Simulation summary

PBEsol gives a (001) film of Fe2Co (about 12 Å thick ({110} on the underlying cubic axes), with Mn for the outermost Fe) (remark: doubtful) a DOS within ~0.2 eV of EF of 1.318 states/eV per atom.